Computed values

Formula; Case; Method; Result
transition state of the gas-phase ligand exchange Mo(CH2CHCH2)Cp(CO)2 + Zn(C2H5)2 → Mo(C2H5)Cp(CO)2 + Zn(CH2CHCH2)(C2H5); singlet path, step 1 of 2; ωB97X-D3(BJ); "Mo–C separation for the bond that undergoes scission in the reaction 2.22 Å; Mayer bond order of the Mo–C bond broken in the reaction 1.02; Zn–C separation for the bond that undergoes scission in the reaction 1.98 Å; Mayer bond order of the Zn–C bond broken in the reaction 0.97; Mo–C distance (bond formed in the reaction) 3.42 Å; Mayer bond order of the new Mo–C bond made by the reaction 0.04"
gas-phase ligand exchange MoHCp(CO)3 + AlH3 → MoH2(CO)3 + AlH2Cp; -; ωB97X-D3(BJ); "Mo–C bond distance (reacting bond, first reactant) 2.31 Å; Mayer bond order of the reacting Mo-C bond in the first reactant 1.96; first reactant's Hirshfeld charge on molybdenum 0.30 e; second reactant's reacting Al–H bond length 1.59 Å; MBO of the reacting Al–H bond in reactant 2 0.95; net atomic charge of Al in the second reactant from Hirshfeld analysis 0.49 e"